r2SCAN+rVV10 run on NdS(100) with a ScSb(100) overlayer finished: work of separation (WoS) = 1.46 J/m², shortest film–substrate distance = 2.72 angstrom, work function of ScSb minus that of NdS = 1.89 eV
r2SCAN+rVV10 run on rhombohedral Ga2O3(10-11) with a ZnO(10-10) overlayer, coincidence cell 3 finished: work of separation (WoS) = 1.75 J/m², shortest film–substrate distance = 1.89 angstrom, interface dipole Δ = -1.29 eV
r2SCAN+rVV10 run on Fm-3m HfN(100) on P4/mmm FeNi(001) finished: work of separation (WoS) = 3.35 J/m², shortest film–substrate distance = 2.15 angstrom, work function of HfN minus that of FeNi = -2.25 eV
r2SCAN+rVV10 run on monoclinic ZrO2(11-1) with a CaO(100) overlayer finished: work of separation (WoS) = 1.01 J/m², shortest film–substrate distance = 2.11 angstrom, interface dipole Δ = -1.60 eV
r2SCAN+rVV10 run on Sb2Te2Se(0001) with a KCuO2(010) overlayer finished: work of separation (WoS) = 0.169 J/m², shortest film–substrate distance = 3.48 angstrom, interface dipole Δ = -1.31 eV
r2SCAN+rVV10 run on ZrAl3(001) with a RuO2(100) overlayer, coincidence cell 2 finished: work of separation (WoS) = 5.25 J/m², shortest film–substrate distance = 1.78 angstrom, work function of RuO2 minus that of ZrAl3 = 1.62 eV
r2SCAN+rVV10 run on I4/mmm Ba2ZrO4(001) on P4mm BaTiO3(110), fit 3 finished: work of separation (WoS) = 0.583 J/m², shortest film–substrate distance = 2.65 angstrom, interface dipole Δ = -0.964 eV
r2SCAN+rVV10 run on β-W(100) with a HfC(100) overlayer, coincidence cell 2 finished: work of separation (WoS) = 3.66 J/m², shortest film–substrate distance = 2.06 angstrom, work function of HfC minus that of W = -0.843 eV
r2SCAN+rVV10 run on c-BN(111)B with a Ti2AlC(0001) overlayer, coincidence cell 3 (remark: this method failed a lab check: work of separation) finished: work of separation (WoS) = 4.58 J/m²
r2SCAN+rVV10 run on InGaAs2(100) [zincblende (110)] with a RuO2(110) overlayer (remark: this method failed a lab check: work of separation) finished: work of separation (WoS) = 1.26 J/m²
r2SCAN+rVV10 run on LiF(100) with a Gd2BiO2(001) overlayer (remark: this method failed a lab check: work of separation) finished: work of separation (WoS) = 0.222 J/m²
r2SCAN+rVV10 run on tetragonal BaTiO3(110) with a Nb3Al2C(110) overlayer (remark: this method failed a lab check: work of separation) finished: work of separation (WoS) = 1.74 J/m²
r2SCAN+rVV10 run on Cmcm NaAlF4(010) on C2/c BiO2(100) finished: work of separation (WoS) = 0.603 J/m², shortest film–substrate distance = 2.18 angstrom, interface dipole Δ = 0.701 eV
r2SCAN+rVV10 run on In2O3(100) with a CaMoO4(001) overlayer finished: work of separation (WoS) = 1.17 J/m², shortest film–substrate distance = 2.22 angstrom, interface dipole Δ = -0.654 eV
r2SCAN+rVV10 run on Fm-3m NaCl(100) on F-43m InSb(110) finished: work of separation (WoS) = 0.165 J/m², shortest film–substrate distance = 3.33 angstrom, interface dipole Δ = -0.0448 eV
r2SCAN+rVV10 run on Fm-3m Co2MnSi(110) on F-43m ZnS(110) (remark: this method failed a lab check: work of separation) finished: work of separation (WoS) = 1.59 J/m²
r2SCAN+rVV10 run on P4/nmm LaOF(100) on P-1 HfZrO4(101) [baddeleyite (-101)] finished: work of separation (WoS) = 1.51 J/m², shortest film–substrate distance = 2.02 angstrom, interface dipole Δ = -2.04 eV
r2SCAN+rVV10 run on C2/c BiVO4(010) on Pbcm TlF(100), fit 2 finished: work of separation (WoS) = 0.377 J/m², shortest film–substrate distance = 3.13 angstrom, interface dipole Δ = 0.626 eV
r2SCAN+rVV10 run on P-6m2 NbN(10-10) on Fm-3m Li2Te(111), fit 2 (remark: this method failed a lab check: work of separation) finished: work of separation (WoS) = 0.472 J/m²
r2SCAN+rVV10 run on F-43m CuBr(110) on Cc Cu2GeSe3(010) finished: work of separation (WoS) = 0.630 J/m², shortest film–substrate distance = 2.30 angstrom, interface dipole Δ = -0.0712 eV
r2SCAN+rVV10 run on P63mc ZnO(10-10) on Pmc21 AlGaN2(110) [wurtzite (10-10)], fit 2 finished: work of separation (WoS) = 3.87 J/m², shortest film–substrate distance = 1.82 angstrom, interface dipole Δ = -0.0773 eV
r2SCAN+rVV10 run on HfSe3(001) with a cubic ZnS(110) overlayer finished: work of separation (WoS) = 0.331 J/m², shortest film–substrate distance = 3.07 angstrom, interface dipole Δ = 0.729 eV
r2SCAN+rVV10 run on SnO2(100) with a Cu(001) overlayer (remark: this method failed a lab check: a work of adhesion's change between two substrates) finished: interfacial cleavage energy = 1.39 J/m², work of adhesion (lesser of the work of separation and twice the metal surface energy) = 1.39 J/m², contact angle = 108 °
r2SCAN+rVV10 run on IrO2(110) with a TiC(100) overlayer finished: work of separation (WoS) = 3.05 J/m², shortest film–substrate distance = 1.41 angstrom, work function of TiC minus that of IrO2 = -1.39 eV